DFT results

Compound; Space group; Functional; Result; lab value
Y2WO6; Cm; r2SCAN; "density 7.12 g/cm³; cohesive energy 6.84 eV/atom"; Y2WO6 (P21/m): density 6630 kg/m³
Pr3S3I2Cl; P-3; PBE; "density 3.82 g/cm³; energy above competing phases 22 meV/atom"; -
AgZnF5; P-1; r2SCAN; "density 4.65 g/cm³; energy above competing phases 9 meV/atom; cohesive energy 3.02 eV/atom"; -
Al3BC3; P63/m; r2SCAN; "density 3.16 g/cm³; cohesive energy 5.67 eV/atom"; Al3BC3 (phase not stated): density 2.58 g/cm³ (ceramic)
Zr2O3Se; P21/m; r2SCAN; "density 5.76 g/cm³; energy above competing phases 56 meV/atom; cohesive energy 6.88 eV/atom"; -
CaSnSe2; R-3m; r2SCAN; "density 4.84 g/cm³; cohesive energy 3.92 eV/atom"; -
W2Co2NiSi; Cmcm; r2SCAN; "density 13.13 g/cm³; cohesive energy 6.02 eV/atom; states at Fermi level 0.737 per eV per atom"; -
cubic double perovskite Sr2AlSbO6; -; r2SCAN; "density 5.94 g/cm³; energy above competing phases -41 meV/atom; cohesive energy 5.46 eV/atom"; -